Relaxed structures from a DFT study of AlH(CH3)2 adsorbed on Al-terminated γ-TiAl(110) precovered with 7.3 I per nm²

They can include metastable forms and reference structures, such as a clean host or a free molecule. Learned potentials proposed many of the starting structures, and made any amorphous part.

A slab (Al49C2H7I10Ti36), relaxed in rev-vdW-DF2 with the first 48 atoms held:
104
Lattice="12.1905 0 0 -4.0635 11.2331 0 0 0 30" pbc="T T F"
Al 0 1.404 6
Al 4.064 1.404 6
Al 8.127 1.404 6
Al 0 4.212 6
Al 4.064 4.212 6
Al 8.127 4.212 6
Al 0 7.021 6
Al 4.064 7.021 6
Al 8.127 7.021 6
Al 0 9.829 6
Al 4.064 9.829 6
Al 8.127 9.829 6
Ti 2.032 0 7.404
Ti 6.095 0 7.404
Ti 10.159 0 7.404
Ti 2.032 2.808 7.404
Ti 6.095 2.808 7.404
Ti 10.159 2.808 7.404
Ti -2.032 5.617 7.404
Ti 2.032 5.617 7.404
Ti 6.095 5.617 7.404
Ti -2.032 8.425 7.404
Ti 2.032 8.425 7.404
Ti 6.095 8.425 7.404
Al 0 1.404 8.808
Al 4.064 1.404 8.808
Al 8.127 1.404 8.808
Al 0 4.212 8.808
Al 4.064 4.212 8.808
Al 8.127 4.212 8.808
Al 0 7.021 8.808
Al 4.064 7.021 8.808
Al 8.127 7.021 8.808
Al 0 9.829 8.808
Al 4.064 9.829 8.808
Al 8.127 9.829 8.808
Ti 2.032 0 10.212
Ti 6.095 0 10.212
Ti 10.159 0 10.212
Ti 2.032 2.808 10.212
Ti 6.095 2.808 10.212
Ti 10.159 2.808 10.212
Ti -2.032 5.617 10.212
Ti 2.032 5.617 10.212
Ti 6.095 5.617 10.212
Ti -2.032 8.425 10.212
Ti 2.032 8.425 10.212
Ti 6.095 8.425 10.212
Al 0.029 1.416 11.618
Al 4.054 1.413 11.608
Al 0.017 4.222 11.593
Al 8.117 4.157 11.59
Al 0 7.031 11.631
Al 8.123 7.026 11.575
Al -0.027 9.849 11.626
Al 8.131 9.842 11.609
Al 8.13 1.358 11.686
Al 4.068 4.235 11.659
Al 4.084 7.031 11.706
Al 4.07 9.816 11.701
Ti 10.126 5.601 12.869
Ti 10.167 2.8 12.955
Ti 2.009 5.642 13.041
Ti 6.149 5.57 12.973
Ti -2.063 8.455 12.995
Ti 1.952 8.463 12.984
Ti 1.984 0.036 13.092
Ti 6.113 2.752 13.062
Ti 2.026 2.92 13.146
Ti 6.191 8.429 13.073
Ti 1.991 11.178 13.066
Ti 6.145 11.184 13.105
Al 4.003 1.433 14.236
Al -0.158 1.454 14.295
Al 8.27 4.105 14.374
Al -0.146 4.248 14.372
Al 8.211 7.009 14.367
Al 4.212 4.303 14.535
Al -0.174 9.786 14.548
Al 8.228 9.793 14.489
Al -0.657 7.026 14.729
Al 5.203 6.966 15.06
Al 9.37 1.504 15.171
I 2.315 7.236 15.361
Al 5.538 9.84 15.408
I 6.413 1.194 15.567
I 1.859 1.521 16.029
I 7.96 5.554 16.687
H 5.054 6.95 16.742
I -0.402 5.344 16.896
I 7.871 9.655 17.14
I -0.183 9.607 17.184
I 4.229 4.056 17.312
I 9.829 2.052 17.641
I 4.022 9.718 17.604
Al 4.484 6.787 18.392
H 1.854 6.984 18.397
C 2.661 6.806 19.12
H 6.909 7.384 19.145
H 2.455 5.847 19.623
C 6.063 6.816 19.555
H 6.418 5.799 19.784
H 2.605 7.606 19.877
H 5.772 7.289 20.507

A slab (Al49C2H7I10Ti36), relaxed in rev-vdW-DF2 with the first 48 atoms held:
104
Lattice="12.1905 0 0 -4.0635 11.2331 0 0 0 30" pbc="T T F"
Al 0 1.404 6
Al 4.064 1.404 6
Al 8.127 1.404 6
Al 0 4.212 6
Al 4.064 4.212 6
Al 8.127 4.212 6
Al 0 7.021 6
Al 4.064 7.021 6
Al 8.127 7.021 6
Al 0 9.829 6
Al 4.064 9.829 6
Al 8.127 9.829 6
Ti 2.032 0 7.404
Ti 6.095 0 7.404
Ti 10.159 0 7.404
Ti 2.032 2.808 7.404
Ti 6.095 2.808 7.404
Ti 10.159 2.808 7.404
Ti -2.032 5.617 7.404
Ti 2.032 5.617 7.404
Ti 6.095 5.617 7.404
Ti -2.032 8.425 7.404
Ti 2.032 8.425 7.404
Ti 6.095 8.425 7.404
Al 0 1.404 8.808
Al 4.064 1.404 8.808
Al 8.127 1.404 8.808
Al 0 4.212 8.808
Al 4.064 4.212 8.808
Al 8.127 4.212 8.808
Al 0 7.021 8.808
Al 4.064 7.021 8.808
Al 8.127 7.021 8.808
Al 0 9.829 8.808
Al 4.064 9.829 8.808
Al 8.127 9.829 8.808
Ti 2.032 0 10.212
Ti 6.095 0 10.212
Ti 10.159 0 10.212
Ti 2.032 2.808 10.212
Ti 6.095 2.808 10.212
Ti 10.159 2.808 10.212
Ti -2.032 5.617 10.212
Ti 2.032 5.617 10.212
Ti 6.095 5.617 10.212
Ti -2.032 8.425 10.212
Ti 2.032 8.425 10.212
Ti 6.095 8.425 10.212
Al 0 1.393 11.64
Al 4.049 1.421 11.612
Al 8.135 1.415 11.611
Al -0.001 4.202 11.575
Al 4.056 4.219 11.566
Al 8.137 4.217 11.568
Al 0.01 7.037 11.635
Al 4.054 7.029 11.634
Al 8.128 7.029 11.62
Al -0.004 9.806 11.635
Al 4.069 9.805 11.611
Al 8.125 9.833 11.569
Ti 6.072 0.081 12.946
Ti 10.123 0.012 13.099
Ti 2.018 2.749 13.123
Ti 10.144 2.745 13.122
Ti 6.11 2.82 13.083
Ti 2.007 5.619 13.094
Ti -2.029 5.675 13.097
Ti 6.124 5.653 13.101
Ti -2.058 8.421 13.1
Ti 6.095 8.409 13.098
Ti -1.984 11.23 13.114
Ti 2.058 8.358 13.261
Al -0.046 4.207 14.144
Al 4.057 4.206 14.123
Al 8.162 4.239 14.145
Al 8.11 9.848 14.134
Al 3.869 9.969 14.227
Al 0.23 9.88 14.296
Al 4.116 6.943 14.471
Al -0.046 7.023 14.514
Al -0.025 1.341 14.585
Al 4.178 1.376 14.584
Al 8.028 1.393 14.575
Al 8.146 7.043 14.572
H 2.927 8.514 14.898
I 5.925 9.71 15.84
I -1.917 9.81 15.842
I 1.976 4.053 15.874
I 6.118 4.223 15.872
I 10.136 4.067 15.971
Al 1.592 8.15 16.231
H -1.039 6.598 16.474
C -0.039 6.944 16.792
I 8.041 1.321 17.218
I 4.078 1.489 17.231
I 3.863 6.888 17.247
I -0.034 1.254 17.253
H 0.431 6.085 17.294
I 8.147 7.063 17.265
H -0.298 7.692 17.56
H 2.422 10.195 17.636
C 1.611 9.457 17.691
H 0.666 10.008 17.789
H 1.755 8.862 18.61

A slab (Al49C2H7I10Ti36), relaxed in rev-vdW-DF2 with the first 48 atoms held:
104
Lattice="12.1905 0 0 -4.0635 11.2331 0 0 0 30" pbc="T T F"
Al 0 1.404 6
Al 4.064 1.404 6
Al 8.127 1.404 6
Al 0 4.212 6
Al 4.064 4.212 6
Al 8.127 4.212 6
Al 0 7.021 6
Al 4.064 7.021 6
Al 8.127 7.021 6
Al 0 9.829 6
Al 4.064 9.829 6
Al 8.127 9.829 6
Ti 2.032 0 7.404
Ti 6.095 0 7.404
Ti 10.159 0 7.404
Ti 2.032 2.808 7.404
Ti 6.095 2.808 7.404
Ti 10.159 2.808 7.404
Ti -2.032 5.617 7.404
Ti 2.032 5.617 7.404
Ti 6.095 5.617 7.404
Ti -2.032 8.425 7.404
Ti 2.032 8.425 7.404
Ti 6.095 8.425 7.404
Al 0 1.404 8.808
Al 4.064 1.404 8.808
Al 8.127 1.404 8.808
Al 0 4.212 8.808
Al 4.064 4.212 8.808
Al 8.127 4.212 8.808
Al 0 7.021 8.808
Al 4.064 7.021 8.808
Al 8.127 7.021 8.808
Al 0 9.829 8.808
Al 4.064 9.829 8.808
Al 8.127 9.829 8.808
Ti 2.032 0 10.212
Ti 6.095 0 10.212
Ti 10.159 0 10.212
Ti 2.032 2.808 10.212
Ti 6.095 2.808 10.212
Ti 10.159 2.808 10.212
Ti -2.032 5.617 10.212
Ti 2.032 5.617 10.212
Ti 6.095 5.617 10.212
Ti -2.032 8.425 10.212
Ti 2.032 8.425 10.212
Ti 6.095 8.425 10.212
Al 0.028 1.415 11.611
Al 4.052 1.4 11.569
Al 4.069 4.216 11.649
Al 8.131 4.19 11.597
Al 0.022 4.254 11.62
Al 0 7.037 11.582
Al 8.128 7.015 11.614
Al -0.028 9.805 11.634
Al 8.124 9.842 11.614
Al 8.139 1.376 11.653
Al 4.088 7.021 11.69
Al 4.067 9.828 11.663
Ti 10.205 2.885 12.933
Ti 6.129 5.529 13.012
Ti 1.962 11.152 12.987
Ti 10.169 0 13.073
Ti 6.159 2.74 13.056
Ti 1.995 2.89 13.105
Ti 2.045 5.643 13.094
Ti 10.127 5.63 13.083
Ti -2.136 8.438 13.113
Ti 2.071 8.431 13.079
Ti 6.106 8.478 13.057
Ti -2.077 11.227 13.112
Al 4.011 1.443 14.135
Al -0.053 7.053 14.159
Al -0.196 1.47 14.271
Al 7.89 6.985 14.302
Al 8.148 4.152 14.413
Al 4.195 4.272 14.497
Al -0.051 9.794 14.529
Al 8.098 9.851 14.486
Al -0.049 4.253 14.563
Al 9.168 1.505 15.005
Al 5.128 6.981 15.03
Al 5.403 9.871 15.344
I 6.309 1.103 15.468
I 2.405 7.186 15.582
I 1.944 1.384 15.884
I -2.228 6.941 15.924
H 5.375 6.969 16.728
I 8.805 3.092 17.125
I 0.251 4.428 17.195
I -0.054 9.774 17.187
I 7.791 9.876 17.153
I 4.421 3.9 17.296
I 4.02 9.989 17.559
H 7.845 5.888 18.145
Al 5.284 6.273 18.314
H 2.817 6.929 18.845
C 7.134 6.145 18.944
C 3.749 6.793 19.413
H 7.451 7.108 19.375
H 7.227 5.38 19.733
H 3.945 7.72 19.972
H 3.569 5.989 20.146

A slab (Al49C2H7I10Ti36), relaxed in rev-vdW-DF2 with the first 48 atoms held:
104
Lattice="12.1905 0 0 -4.0635 11.2331 0 0 0 30" pbc="T T F"
Al 0 1.404 6
Al 4.064 1.404 6
Al 8.127 1.404 6
Al 0 4.212 6
Al 4.064 4.212 6
Al 8.127 4.212 6
Al 0 7.021 6
Al 4.064 7.021 6
Al 8.127 7.021 6
Al 0 9.829 6
Al 4.064 9.829 6
Al 8.127 9.829 6
Ti 2.032 0 7.404
Ti 6.095 0 7.404
Ti 10.159 0 7.404
Ti 2.032 2.808 7.404
Ti 6.095 2.808 7.404
Ti 10.159 2.808 7.404
Ti -2.032 5.617 7.404
Ti 2.032 5.617 7.404
Ti 6.095 5.617 7.404
Ti -2.032 8.425 7.404
Ti 2.032 8.425 7.404
Ti 6.095 8.425 7.404
Al 0 1.404 8.808
Al 4.064 1.404 8.808
Al 8.127 1.404 8.808
Al 0 4.212 8.808
Al 4.064 4.212 8.808
Al 8.127 4.212 8.808
Al 0 7.021 8.808
Al 4.064 7.021 8.808
Al 8.127 7.021 8.808
Al 0 9.829 8.808
Al 4.064 9.829 8.808
Al 8.127 9.829 8.808
Ti 2.032 0 10.212
Ti 6.095 0 10.212
Ti 10.159 0 10.212
Ti 2.032 2.808 10.212
Ti 6.095 2.808 10.212
Ti 10.159 2.808 10.212
Ti -2.032 5.617 10.212
Ti 2.032 5.617 10.212
Ti 6.095 5.617 10.212
Ti -2.032 8.425 10.212
Ti 2.032 8.425 10.212
Ti 6.095 8.425 10.212
Al -0.006 1.417 11.602
Al 4.056 1.398 11.568
Al 8.138 1.418 11.629
Al 0.012 4.241 11.605
Al 8.111 4.234 11.635
Al 4.057 6.965 11.624
Al 8.127 6.982 11.62
Al 0.016 7.053 11.556
Al 4.074 9.823 11.588
Al 8.127 9.825 11.572
Al 4.061 4.176 11.666
Al 0.001 9.854 11.695
Ti 10.176 2.925 12.937
Ti 6.12 8.448 12.893
Ti 6.118 11.206 12.904
Ti 1.872 2.744 13.13
Ti 2.01 5.575 13.086
Ti -1.97 5.684 13.063
Ti -2.159 8.485 13.105
Ti 2.159 8.48 13.102
Ti 6.218 2.726 13.167
Ti 6.061 5.458 13.243
Ti -2.25 11.21 13.154
Ti 2.226 11.204 13.159
Al 4.047 1.288 14.077
Al 0.041 7.14 14.095
Al 7.855 7.046 14.291
Al 4.34 7.157 14.259
Al 3.971 4.007 14.442
Al 8.287 4.197 14.525
Al 0.031 9.843 14.522
Al 8.815 1.408 14.626
Al 11.652 1.421 14.55
Al -0.105 4.226 14.586
Al 4.44 9.842 14.61
Al 7.801 9.815 14.628
H 5.132 5.609 14.849
I 6.394 1.273 15.748
I 1.87 1.345 15.781
I 2.231 6.884 15.766
I -2.111 7.078 15.751
Al 6.489 5.227 16.15
H 9.219 3.838 16.52
C 8.236 4.27 16.779
I 10.242 1.421 16.972
I 4.207 3.888 17.177
I 4.176 9.551 17.212
I 8.176 9.658 17.243
I 0.069 9.823 17.171
I 0.08 4.495 17.263
H 7.766 3.492 17.405
H 8.502 5.119 17.427
C 6.293 6.462 17.661
H 5.324 6.973 17.704
H 7.081 7.222 17.728
H 6.368 5.81 18.55

A slab (Al49C2H7I10Ti36), relaxed in rev-vdW-DF2 with the first 48 atoms held:
104
Lattice="12.1905 0 0 -4.0635 11.2331 0 0 0 30" pbc="T T F"
Al 0 1.404 6
Al 4.064 1.404 6
Al 8.127 1.404 6
Al 0 4.212 6
Al 4.064 4.212 6
Al 8.127 4.212 6
Al 0 7.021 6
Al 4.064 7.021 6
Al 8.127 7.021 6
Al 0 9.829 6
Al 4.064 9.829 6
Al 8.127 9.829 6
Ti 2.032 0 7.404
Ti 6.095 0 7.404
Ti 10.159 0 7.404
Ti 2.032 2.808 7.404
Ti 6.095 2.808 7.404
Ti 10.159 2.808 7.404
Ti -2.032 5.617 7.404
Ti 2.032 5.617 7.404
Ti 6.095 5.617 7.404
Ti -2.032 8.425 7.404
Ti 2.032 8.425 7.404
Ti 6.095 8.425 7.404
Al 0 1.404 8.808
Al 4.064 1.404 8.808
Al 8.127 1.404 8.808
Al 0 4.212 8.808
Al 4.064 4.212 8.808
Al 8.127 4.212 8.808
Al 0 7.021 8.808
Al 4.064 7.021 8.808
Al 8.127 7.021 8.808
Al 0 9.829 8.808
Al 4.064 9.829 8.808
Al 8.127 9.829 8.808
Ti 2.032 0 10.212
Ti 6.095 0 10.212
Ti 10.159 0 10.212
Ti 2.032 2.808 10.212
Ti 6.095 2.808 10.212
Ti 10.159 2.808 10.212
Ti -2.032 5.617 10.212
Ti 2.032 5.617 10.212
Ti 6.095 5.617 10.212
Ti -2.032 8.425 10.212
Ti 2.032 8.425 10.212
Ti 6.095 8.425 10.212
Al 4.053 1.407 11.554
Al -0.019 4.19 11.626
Al 4.051 4.236 11.559
Al 0.005 6.996 11.593
Al 4.066 7.07 11.627
Al -0.006 9.797 11.562
Al 8.15 9.8 11.625
Al -0.01 1.388 11.657
Al 8.137 6.986 11.739
Al 4.069 9.872 11.695
Al 8.111 1.438 11.764
Al 8.116 4.228 11.786
Ti 2.089 2.791 12.878
Ti 2.026 5.608 12.905
Ti 1.903 11.203 12.945
Ti 5.915 2.884 13.02
Ti -1.882 8.392 13.033
Ti 1.997 8.425 12.993
Ti 6.129 8.473 13.003
Ti -1.98 11.169 12.954
Ti 10.261 0.004 13.086
Ti -1.876 5.605 13.148
Ti 5.92 5.641 13.066
Ti 10.223 2.825 13.215
Al 3.999 1.429 14.417
Al 0.207 6.972 14.436
Al 0.044 9.825 14.42
Al 8.243 9.82 14.378
Al 0.37 4.17 14.457
Al 3.835 4.209 14.469
Al 7.338 1.349 14.62
Al 0.603 1.38 14.618
Al 3.397 7.02 14.766
Al 3.041 9.826 14.97
Al 6.707 3.897 15.275
I 6.208 7.16 15.409
I 9.809 1.053 15.626
I 9.389 4.711 15.59
Al -2.064 8.151 15.579
I 3.982 0.144 16.812
I 0.612 2.731 16.977
I 3.31 5.452 16.987
I -0.143 7.285 17.302
I 8.517 9.402 17.313
I 3.637 9.656 17.476
I 6.534 3.238 17.749
H 9.966 3.986 18.811
H 9.098 5.505 19.147
C 9.867 4.814 19.53
H 0.755 4.907 19.687
Al -0.618 5.713 19.918
H 9.455 4.38 20.459
H -1.426 8.049 20.712
H 0.349 7.952 20.824
C -0.584 7.383 20.958
H -0.665 7.154 22.035

A slab (Al49C2H7I10Ti36), relaxed in rev-vdW-DF2 with the first 48 atoms held:
104
Lattice="12.1905 0 0 -4.0635 11.2331 0 0 0 30" pbc="T T F"
Al 0 1.404 6
Al 4.064 1.404 6
Al 8.127 1.404 6
Al 0 4.212 6
Al 4.064 4.212 6
Al 8.127 4.212 6
Al 0 7.021 6
Al 4.064 7.021 6
Al 8.127 7.021 6
Al 0 9.829 6
Al 4.064 9.829 6
Al 8.127 9.829 6
Ti 2.032 0 7.404
Ti 6.095 0 7.404
Ti 10.159 0 7.404
Ti 2.032 2.808 7.404
Ti 6.095 2.808 7.404
Ti 10.159 2.808 7.404
Ti -2.032 5.617 7.404
Ti 2.032 5.617 7.404
Ti 6.095 5.617 7.404
Ti -2.032 8.425 7.404
Ti 2.032 8.425 7.404
Ti 6.095 8.425 7.404
Al 0 1.404 8.808
Al 4.064 1.404 8.808
Al 8.127 1.404 8.808
Al 0 4.212 8.808
Al 4.064 4.212 8.808
Al 8.127 4.212 8.808
Al 0 7.021 8.808
Al 4.064 7.021 8.808
Al 8.127 7.021 8.808
Al 0 9.829 8.808
Al 4.064 9.829 8.808
Al 8.127 9.829 8.808
Ti 2.032 0 10.212
Ti 6.095 0 10.212
Ti 10.159 0 10.212
Ti 2.032 2.808 10.212
Ti 6.095 2.808 10.212
Ti 10.159 2.808 10.212
Ti -2.032 5.617 10.212
Ti 2.032 5.617 10.212
Ti 6.095 5.617 10.212
Ti -2.032 8.425 10.212
Ti 2.032 8.425 10.212
Ti 6.095 8.425 10.212
Al -0.023 1.402 11.562
Al 8.14 1.364 11.617
Al -0.026 4.239 11.562
Al 8.114 4.228 11.615
Al 8.121 6.988 11.623
Al -0.01 7.072 11.64
Al 4.096 9.772 11.62
Al 8.131 9.815 11.585
Al 4.087 4.227 11.698
Al 4.082 6.983 11.743
Al -0.009 9.882 11.7
Al 4.055 1.43 11.751
Ti 10.184 2.803 12.884
Ti 10.151 5.617 12.926
Ti 1.911 0.046 13.034
Ti 1.804 2.846 13.01
Ti 6.256 2.78 13.047
Ti 1.89 5.62 13.031
Ti 6.242 8.379 13.031
Ti -2.069 8.464 13.026
Ti 2.043 8.466 13.008
Ti 2.151 11.178 13.022
Ti 6.122 11.161 12.959
Ti 6.157 5.565 13.331
Al 3.834 3.941 14.303
Al -0.15 1.439 14.431
Al -0.178 4.209 14.426
Al 8.361 4.163 14.431
Al 4.199 9.798 14.41
Al 8.129 9.826 14.442
Al 8.343 6.987 14.488
Al 8.682 1.371 14.637
Al -0.629 7.028 14.758
Al -1.006 9.883 15.016
Al 2.699 1.511 15.183
I 5.759 1.249 15.393
I 2.069 7.097 15.382
Al 5.965 7.89 15.581
I 5.192 5.199 16.242
I 11.929 0.064 16.81
I 8.736 2.709 16.988
I -0.731 5.33 17.009
I 4.4 9.342 17.238
I 8.056 7.335 17.272
I -0.277 9.592 17.457
I 2.716 2.418 17.589
H 2.839 5.856 18.555
H 2.119 7.459 18.871
C 2.26 6.447 19.284
Al 0.555 5.578 19.757
H 0.534 3.983 19.939
H -1.073 7.602 19.988
H 2.896 6.554 20.181
H -1.908 6.085 20.412
C -0.95 6.625 20.482
H -0.779 6.828 21.554

A slab (Al49C2H7I10Ti36), relaxed in rev-vdW-DF2 with the first 48 atoms held:
104
Lattice="12.1905 0 0 -4.0635 11.2331 0 0 0 30" pbc="T T F"
Al 0 1.404 6
Al 4.064 1.404 6
Al 8.127 1.404 6
Al 0 4.212 6
Al 4.064 4.212 6
Al 8.127 4.212 6
Al 0 7.021 6
Al 4.064 7.021 6
Al 8.127 7.021 6
Al 0 9.829 6
Al 4.064 9.829 6
Al 8.127 9.829 6
Ti 2.032 0 7.404
Ti 6.095 0 7.404
Ti 10.159 0 7.404
Ti 2.032 2.808 7.404
Ti 6.095 2.808 7.404
Ti 10.159 2.808 7.404
Ti -2.032 5.617 7.404
Ti 2.032 5.617 7.404
Ti 6.095 5.617 7.404
Ti -2.032 8.425 7.404
Ti 2.032 8.425 7.404
Ti 6.095 8.425 7.404
Al 0 1.404 8.808
Al 4.064 1.404 8.808
Al 8.127 1.404 8.808
Al 0 4.212 8.808
Al 4.064 4.212 8.808
Al 8.127 4.212 8.808
Al 0 7.021 8.808
Al 4.064 7.021 8.808
Al 8.127 7.021 8.808
Al 0 9.829 8.808
Al 4.064 9.829 8.808
Al 8.127 9.829 8.808
Ti 2.032 0 10.212
Ti 6.095 0 10.212
Ti 10.159 0 10.212
Ti 2.032 2.808 10.212
Ti 6.095 2.808 10.212
Ti 10.159 2.808 10.212
Ti -2.032 5.617 10.212
Ti 2.032 5.617 10.212
Ti 6.095 5.617 10.212
Ti -2.032 8.425 10.212
Ti 2.032 8.425 10.212
Ti 6.095 8.425 10.212
Al 4.065 1.435 11.572
Al 8.075 1.401 11.572
Al 4.058 4.238 11.582
Al 8.12 4.265 11.624
Al 0.021 6.95 11.614
Al 4.075 7.071 11.646
Al 0.015 9.812 11.575
Al 4.044 9.818 11.641
Al 0.003 1.377 11.733
Al 0.026 4.159 11.687
Al 8.143 7.049 11.728
Al 8.148 9.846 11.747
Ti 6.063 0.024 12.911
Ti 6.028 2.902 12.928
Ti 2.175 0.023 13.022
Ti 9.96 0.013 13.041
Ti 10.014 2.709 12.969
Ti 2.132 5.596 12.973
Ti 6.007 5.707 12.993
Ti -1.889 8.39 12.993
Ti 2.01 8.427 13.003
Ti 2.135 2.796 13.088
Ti 10.196 5.499 13.092
Ti 6.097 8.524 13.169
Al 4.228 1.443 14.376
Al 7.876 1.429 14.386
Al 4.147 4.241 14.435
Al 7.952 4.279 14.41
Al 0.106 6.995 14.429
Al 0.099 9.808 14.41
Al 3.341 9.898 14.784
Al 3.271 7.042 14.883
Al 9.035 7.024 14.901
Al -2.96 9.788 14.974
Al 1.476 1.336 15.307
I 10.784 3.694 15.325
Al 1.513 4.318 15.314
I 6.225 6.874 15.51
I 6.57 10.448 15.517
H 3.428 7.076 16.611
I 4.038 0.055 16.828
I 7.486 2.905 16.811
I 0.4 6.271 17.048
I 3.688 4.051 17.206
I -2.843 8.366 17.365
I 3.473 10.073 17.551
I 0.474 1.514 17.724
Al 3.783 7.431 18.295
H 6.353 7.964 18.409
H 6.078 6.218 18.629
C 5.665 7.218 18.832
H 1.501 7.759 19.539
C 2.425 7.186 19.692
H 2.154 6.13 19.843
H 5.674 7.354 19.928
H 2.89 7.54 20.629

A slab (Al48I10Ti36), relaxed in rev-vdW-DF2 with the first 48 atoms held:
94
Lattice="12.1905 0 0 -4.0635 11.2331 0 0 0 30" pbc="T T F"
Al 0 1.404 6
Al 4.064 1.404 6
Al 8.127 1.404 6
Al 0 4.212 6
Al 4.064 4.212 6
Al 8.127 4.212 6
Al 0 7.021 6
Al 4.064 7.021 6
Al 8.127 7.021 6
Al 0 9.829 6
Al 4.064 9.829 6
Al 8.127 9.829 6
Ti 2.032 0 7.404
Ti 6.095 0 7.404
Ti 10.159 0 7.404
Ti 2.032 2.808 7.404
Ti 6.095 2.808 7.404
Ti 10.159 2.808 7.404
Ti -2.032 5.617 7.404
Ti 2.032 5.617 7.404
Ti 6.095 5.617 7.404
Ti -2.032 8.425 7.404
Ti 2.032 8.425 7.404
Ti 6.095 8.425 7.404
Al 0 1.404 8.808
Al 4.064 1.404 8.808
Al 8.127 1.404 8.808
Al 0 4.212 8.808
Al 4.064 4.212 8.808
Al 8.127 4.212 8.808
Al 0 7.021 8.808
Al 4.064 7.021 8.808
Al 8.127 7.021 8.808
Al 0 9.829 8.808
Al 4.064 9.829 8.808
Al 8.127 9.829 8.808
Ti 2.032 0 10.212
Ti 6.095 0 10.212
Ti 10.159 0 10.212
Ti 2.032 2.808 10.212
Ti 6.095 2.808 10.212
Ti 10.159 2.808 10.212
Ti -2.032 5.617 10.212
Ti 2.032 5.617 10.212
Ti 6.095 5.617 10.212
Ti -2.032 8.425 10.212
Ti 2.032 8.425 10.212
Ti 6.095 8.425 10.212
Al 4.06 1.434 11.578
Al 8.08 1.389 11.59
Al 4.087 4.247 11.598
Al 8.117 4.245 11.634
Al 0.006 6.949 11.596
Al -0.004 9.825 11.565
Al -0.002 1.397 11.726
Al 0.004 4.158 11.683
Al 4.106 7.055 11.689
Al 8.124 7.054 11.656
Al 4.061 9.81 11.663
Al 8.132 9.858 11.716
Ti 6.043 0.002 12.927
Ti 6.053 2.869 12.928
Ti -1.919 8.4 12.939
Ti 2.126 0.034 13.018
Ti 10.03 0.037 13.015
Ti 10.017 2.715 12.989
Ti 2.103 5.56 12.954
Ti 10.163 5.553 12.998
Ti 1.953 8.428 12.957
Ti 2.129 2.811 13.113
Ti 6.161 5.747 13.152
Ti 6.151 8.52 13.263
Al 7.815 1.347 14.431
Al 4.199 1.429 14.393
Al 4.196 4.233 14.41
Al 0.034 7.019 14.383
Al 0.034 9.802 14.402
Al 3.57 7.072 14.48
Al 8.513 7.068 14.46
Al 7.785 4.135 14.59
Al -3.107 9.784 14.922
Al 3.071 9.846 14.937
Al 1.351 1.339 15.25
I 10.458 3.991 15.344
Al 1.667 4.203 15.418
I 6.421 10.48 15.535
I 5.826 6.942 15.85
I -0.113 11.223 16.822
I 7.471 2.533 16.945
I 0.61 6.234 16.97
I 9.188 8.201 17.149
I 3.783 4.023 17.188
I 3.305 9.514 17.494
I 0.358 1.669 17.642
